compound & case & theory & remark & core-level Hf 4f7/2 binding-energy shift (relative to the substrate's own line) [eV] \\
\hline
clean monoclinic HfO$_{2}$($\bar{1}$11) surface & surface Hf atom (bonded to 6 O, and to F of the adsorbate; 1.3 Å below the adsorbate-free surface's top heavy atom; one of 2 alike) beside intact adsorbed BF3, surface coverage 0.76 nm⁻² & PBEsol ΔSCF on r2SCAN+rVV10 geometries & its lab check passed, but had no case like this; less sure for a transition metal in a compound & 0.23 \\